At the DD-PBE0 on HSE06 geometries level, a substitutional S impurity at the N site complexed with a substitutional S impurity at the N site in 2H-AlN (charge -1, spin 1/2, about Cs symmetry, nucleus: Al with 3 N at 1.89 to 1.90 Å and 1 S at 2.25 Å, with the most spin) shows a quadrupole coupling eQVzz/h of ²⁷Al of 2.30 MHz and a net spin on the atom (in its Voronoi cell) of 0.298 electrons. At the DD-PBE0 on HSE06 geometries level, Nb on Al's site in α-Al2O3 (R-3c) (charge 0, spin 1, about C3 symmetry, nucleus: Al with 6 O at 1.82 to 1.99 Å, 3.24 Å from the atom with the most spin, mean of 3 alike) shows a quadrupole coupling eQVzz/h of ²⁷Al of -3.56 MHz and a net spin on the atom (in its Voronoi cell) of 0.004 electrons.